1. Lu3S2Se2 (No. 12): r2SCAN+rVV10 G 43 GPa, modulus of elasticity 105 GPa